Calculated properties

Compound  Case  Method  Remark  Result
amorphous SiO2 with 4.1 OH per nm²  reaction [C2H3O2]* + Ru(acac)2(CO)2 → [C2H3O2]Ru(acac)2(CO)* + CO (Ru(acac)2(CO)2 = bis(acetylacetonato)dicarbonylruthenium) at a full inhibitor layer of acetic acid (bound by AcOH + OH* → C2H3O2* + H2O; 3.4 per nm²), less one molecule per cell,, 1.45 nm² cell  ωB97M-V//r2SCAN+rVV10  not checked against measurements; one patch of a glass that a learned potential made; the separated products may be too high; the slab has a lower form  reaction energy (from the separated reactants to the separated products) 0.00 eV
surface reaction CH2NH_ads → CH2N_ads + H_ads on single-crystal Ir(111)  -  r2SCAN+rVV10//rev-vdW-DF2  not checked against measurements  reaction energy (each species adsorbed separately) -0.07 eV
HCOOH* dissociation to COOH* and H* on the Ru(0001) surface with 1.3 preadsorbed EtCp ligands per nm²  surface cell area 1.59 nm²  optB88-vdW//rev-vdW-DF2  not checked against measurements  reaction energy (each species adsorbed separately) -0.82 eV
surface reaction AlI3(ads) + ScI3(ads) → AlI4(ads) + ScI2(ads) on Al/Sc-terminated Al3Sc(111)  -  optB88-vdW//rev-vdW-DF2  this method puts whole depositions too far uphill  reaction energy (each species adsorbed separately) 1.63 eV
a-Si3N4 slab terminated by NH2 (4.3 nm⁻²) and NH (4.3 nm⁻²)  reaction NH2* + pyrrole → NC4H4* + NH3, 1.16 nm² supercell  optB88-vdW//r2SCAN+rVV10  not checked against measurements; its edge-sharing tetrahedra may be unusually reactive; one patch of a glass that a learned potential made; the slab has a lower form  reaction energy (from the separated reactants to the adsorbed products) -0.63 eV; reaction energy (from the separated reactants to the separated products) -0.40 eV; desorption energy of the gaseous product 0.22 eV
surface reaction CH3N(CH3)CH2CHN(CH3)CH3_ads → CH3N(CH3)CH2CN(CH3)CH3_ads + H_ads on single-crystal Co(0001)  -  optB88-vdW//rev-vdW-DF2  not checked against measurements  reaction energy (each species adsorbed separately) -0.15 eV
Hf(NH)I* → HfNI* + H* on Hf/N-terminated HfN(100)  -  r2SCAN+rVV10//rev-vdW-DF2  this method puts whole depositions too far uphill; the program warned about an electronic state  reaction energy (each species adsorbed separately) 0.26 eV
transfer of (CH3)3CN from adsorbed Ta((CH3)3CN) onto the Si-terminated TaSi2(10-12) surface leaving Ta as an adatom  -  r2SCAN+rVV10//rev-vdW-DF2  this method puts whole depositions too far uphill  reaction energy (each species adsorbed separately) 0.88 eV
phosphosilicate glass with one P to eight Si (modelled as Si32P4O74)  reaction P-O + NH3 → P-NH2 + H-O of one molecule with one P-O bond, at one 1.56 Å bond picked as typical, with the attacked P bonded to 4 O, and the leaving O to 1 P and 1 Si at an angle of 143° to the bond  rev-vdW-DF2 on r2SCAN+rVV10 geometries  the same calculation in r2SCAN+rVV10 missed its lab check on reaction energies; the glass is a bond-switching model  reaction energy (from the free gas and the empty glass, negative if favourable) -0.01 eV
surface reaction I2(ads) → 2 I(ads) on Si-terminated WSi2(112) (tetragonal phase)  -  rev-vdW-DF2  not checked against measurements  reaction energy (each species adsorbed separately) -2.02 eV
the reaction CH3N* → CH3* + N* on Si-terminated C54-TiSi2(111)  -  r2SCAN+rVV10//rev-vdW-DF2  not checked against measurements  reaction energy (each species adsorbed separately) -0.46 eV
Rh(CH2CHCH2)(CO)2* → Rh(CO)2* + CH2CHCH2* on Rh(211)  -  RPBE//rev-vdW-DF2  this method puts whole depositions too far uphill  reaction energy (each species adsorbed separately) -0.59 eV